{"compound": "rhombohedral CaINSr", "space_group": "R3m", "method": "DFT (PBEsol)", "modulus of rigidity (Hill average) [GPa]": 30.73, "aggregate Young's modulus Y (VRH) [GPa]": 76.71, "c11 [GPa]": 99.93, "c12 [GPa]": 34.24, "c13 [GPa]": 24.62}
{"compound": "rhombohedral AuO₂Y", "space_group": "R-3m", "method": "DFT (PBEsol)", "bulk modulus B0 [GPa]": 126}
{"compound": "tetragonal BiRbSr", "space_group": "P4/nmm", "method": "HSE06 hybrid DFT", "ρ [g/cm3]": 4.377, "mean nearest-neighbour distance [Å]": 3.501, "cell parameter a [Å]": 5.744, "c-axis lattice parameter [Å]": 8.785, "average Bi-site bond length (5 nearest neighbors) [Å]": 3.456}
{"compound": "tetragonal MgZr₃", "space_group": "I4/mmm", "system": "biaxially strained by -0.75% in the (001) plane", "method": "r²SCAN+D3(BJ)", "mean atomic volume [A^3/atom]": 21.9}
{"compound": "orthorhombic MoPt₂", "space_group": "Immm", "system": "biaxially strained by -0.8% in the (100) plane", "method": "r2SCAN meta-GGA", "remark": "without LO-TO splitting", "maximum zone-center phonon frequency (no LO-TO splitting) [cm-1]": 188}
{"compound": "monoclinic H₄La₄S₂SeTe", "space_group": "C2/m", "method": "DFT (PBEsol)", "bulk modulus B0 [GPa]": 79}
{"compound": "CaYRh4", "space_group": "F-43m", "method": "HSE06 hybrid DFT", "formation energy per atom [eV atom⁻¹]": -0.68}
{"compound": "tetragonal Ag₂GaS₄Sc", "space_group": "I-4", "method": "DFT (PBEsol)", "theoretical Eg [eV]": 1.72}
{"compound": "trigonal CeCoIrO₆", "space_group": "P312", "method": "DFT (PBEsol)", "mean atomic volume [A^3/atom]": 11.7}
{"compound": "cubic CoMnSnTi", "space_group": "F-43m", "system": "biaxially strained by +1.5% in the (001) plane", "method": "DFT (PBEsol)", "DOS near EF (about ±0.2 eV) [states/eV per atom]": 0.308, "average Fermi velocity [10⁵ m/s]": 1.533, "strain energy [meV atom⁻¹]": 6.743, "⟨σ∥⟩ (tension positive) [GPa]": 5.211}
{"compound": "tetragonal AuCu₂Zn₅", "space_group": "I4/mmm", "method": "r²SCAN+SOC", "DOS near EF (about ±0.2 eV) [states/eV per atom]": 0.226}
{"compound": "rhombohedral KMg₄Sb₃", "space_group": "R-3m", "method": "HSE06 hybrid DFT", "theoretical Eg [eV]": 1.19}
{"compound": "orthorhombic F₇InLuSc", "space_group": "Amm2", "method": "DFT (PBEsol)", "remark": "doubtful: the cell and its end members may not have kept one structure", "ΔH_mix relative to Sc₂InF₇ (Cmmm) and Lu₂InF₇ (Cmmm) [meV atom⁻¹]": 7.965}
{"compound": "CuAgAl2Br8", "space_group": "C2", "method": "r2SCAN meta-GGA", "mean atomic volume [A^3/atom]": 31.6}
{"compound": "monoclinic AlB₂Ga₂P₅", "space_group": "Cm", "method": "r2SCAN meta-GGA", "remark": "without LO-TO splitting", "maximum zone-center phonon frequency (no LO-TO splitting) [cm-1]": 687}
{"compound": "tetragonal Cu₂MgS₄Si", "space_group": "I-42m", "method": "DFT-LDA", "formation energy per atom [eV atom⁻¹]": -0.84}